r2SCAN+rVV10 predicts that praseodymium bromide (PrBr3) (space group P63/m, hexagonal) has a Pr 5d orbital occupancy per atom of 1.7, a Br 4p orbital occupancy per atom of 5.4 and a bromine 4p band centre (filled states only, valence band top at zero) of -1.59 eV.

r2SCAN+rVV10 predicts that Y3Sb2As (space group I4/mmm, tetragonal) has a total DOS at the Fermi energy calculated with SOC of 0.11 per eV per atom.